DFT results

[r2SCAN meta-GGA] orthorhombic Mn₂CoIn [Imm2]: mean Mn Bader volume = 13.5 Å^3, mean Co Bader volume = 15.0 Å^3, mean In Bader volume = 18.6 Å^3
[r2SCAN meta-GGA] tetragonal GdRuIrSi₂ [I-4m2]: nearest-neighbour Ir–Si distance = 2.38 angstrom, nearest-neighbour Ru–Si distance = 2.38 angstrom, nearest-neighbour Gd–Si distance = 3.18 angstrom
[r2SCAN meta-GGA] orthorhombic SrCuCmS₃ [Cmcm]: me* along a = 0.50 m_e, b-axis electron effective mass = 0.94 m_e, electron effective mass me* along the c direction = 1.1 m_e
[r²SCAN+SOC] tetragonal Ag₃CuS₂ [I4₁/a]: spin-splitting energy ΔE (VB) = 0.00 meV, valence-band linear Rashba/Dresselhaus spin-splitting coefficient = 0.00 eV Å, conduction-electron spin splitting = 0.00 meV, linear spin-splitting coefficient of the conduction band = 0.00 eV Å
[r2SCAN meta-GGA] tetragonal Zr₂PdH₂ [I4/mmm]: formation energy from the elements = -0.59 eV atom⁻¹
[r2SCAN meta-GGA] Sr2MnPt4Si3 [P-4m2]: stiffness coefficient c11 = 173 GPa, stiffness coefficient c12 = 84.8 GPa, stiffness coefficient c13 = 103 GPa, stiffness coefficient c33 = 174 GPa, stiffness coefficient c44 = 57.3 GPa, stiffness coefficient c66 = 17.3 GPa
[r2SCAN meta-GGA] tetragonal La₂Pt₄AuSb₃ [P-4m2]: density of electronic states at εF = 0.39 per eV per atom
[r²SCAN+rVV10] monoclinic C₁₉H₁₇N [P2₁]: B/G = 3.13, vl = 3.36 km/s, S-wave velocity VS = 1.59 km/s, Debye sound velocity vD = 1.79 km/s, TD = 255 K, lower limit of lattice thermal conductivity = 0.83 W/(m K)
[r²SCAN+U] rhombohedral NiBO₃ [R-3c]: local magnetic moment on Ni = 1.28 μ_B, local magnetic moment on O = -0.08 μ_B
[r²SCAN+rVV10] monoclinic Bi₃SnS₆ [P2₁/m]: mean Bi Bader volume = 22.3 Å^3, mean Sn Bader volume = 20.9 Å^3, mean S Bader volume = 28.3 Å^3
[r²SCAN+rVV10] rhombohedral Ta₃NbS₈ [R-3m]: bulk modulus B0 = 47 GPa
[r2SCAN meta-GGA] orthorhombic CsRbAgF₄ [Cmcm]: cesium 5p occupation number per atom = 5.9, Cs 5p-band center vs. EF (occupied states) = -6.97 eV, rubidium 4p occupation number per atom = 6.0, Rb 4p-band center vs. EF (occupied states) = -9.68 eV, silver 4d occupation number per atom = 9.3, Ag 4d-band center vs. EF (occupied states) = -3.02 eV
[r2SCAN meta-GGA] orthorhombic La₂BiAsO₆ [Cmc2₁]: E_hull = 114 meV/atom, cohesive energy of the solid = 5.51 eV atom⁻¹, density ρ = 6.48 g/cm³, E_form (SOC) = -2.458 eV atom⁻¹
[r2SCAN meta-GGA] MgAl [Cmcm]: resistivity × MFP, worst axis = 9.99 ×10⁻¹⁶ Ω m²
[r2SCAN meta-GGA] tetragonal Hf₂Ta₂Ir [I4/mmm]: width of the hyperbolic region = 0.00 eV, mean imaginary part of the interband dielectric function from 800 to 2500 nm = 48
[r2SCAN meta-GGA] tetragonal TbRh₂B₂C [I4/mmm]: carbon 2p occupation number per atom = 3.4, C 2p-band center vs. EF (occupied states) = -4.30 eV
[r2SCAN meta-GGA] cubic Y₁₂Ni₆Pt [Im-3]: electric field gradient (EFG) Vzz at yttrium nuclei = -3.04 ×10²¹ V/m², Y-site field-gradient asymmetry parameter = 0.73, electric field gradient (EFG) Vzz at nickel nuclei = 5.58 ×10²¹ V/m², Ni-site field-gradient asymmetry parameter = 0.99, Ni quadrupolar coupling magnitude = 21.9 MHz, highest-frequency Ni NQR line = 12.6 MHz
[r2SCAN meta-GGA] cubic Cr₃GaC [Pm-3m]: Im ε_inter at ħω = 0.5 eV = 4.4, Im ε_inter at ħω = 0.75 eV = 13, Im ε_inter at ħω = 1 eV = 12, Im ε_inter at ħω = 1.25 eV = 12, Im ε_inter at ħω = 1.5 eV = 23, Im ε_inter at ħω = 2 eV = 21
[r2SCAN meta-GGA] Fe5Ni6Ga [Immm]: plasma frequency ωp = 5.52 eV, vF,rms = 4.82 ×10⁵ m/s, ρ0λ product = 10.8 ×10⁻¹⁶ Ω m², smallest intraband plasma frequency = 5.40 eV, ħω_p (max) = 5.74 eV, ρλ product along the best axis = 9.71 ×10⁻¹⁶ Ω m²
[r2SCAN meta-GGA] HfMnGa [P63/mmc]: electric field gradient (EFG) Vzz at hafnium nuclei = -21.0 ×10²¹ V/m², Hf-site field-gradient asymmetry parameter = 0.15, Hf quadrupolar coupling magnitude = 1711 MHz, highest-frequency Hf NQR line = 366 MHz, electric field gradient (EFG) Vzz at manganese nuclei = 7.00 ×10²¹ V/m², Mn-site field-gradient asymmetry parameter = 0.03
[r2SCAN meta-GGA] monoclinic Ba₃Zn₈Ga₃ [C2/m]: stiffness coefficient c11 = 70.5 GPa, stiffness coefficient c12 = 29.7 GPa, stiffness coefficient c13 = 37.8 GPa, stiffness coefficient c22 = 102 GPa, stiffness coefficient c23 = 24.8 GPa, stiffness coefficient c33 = 67.7 GPa
[r²SCAN+rVV10] rhombohedral AgSn₂Sb [R-3m]: antimony 5s occupation number per atom = 1.7, Sb 5s-band center vs. EF (occupied states) = -9.16 eV, antimony 5p occupation number per atom = 3.3, Sb 5p-band center vs. EF (occupied states) = -3.07 eV
[r²SCAN+rVV10] orthorhombic C₉H₅NO₃ [Pbcn]: E_hull = 370 meV/atom, cohesive energy of the solid = 5.41 eV atom⁻¹, density ρ = 1.57 g/cm³
[r2SCAN meta-GGA] SnTeO4 [Pnc2]: b-axis electron effective mass = 0.33 m_e, electron effective mass me* along the c direction = 0.37 m_e, me* along a = 0.63 m_e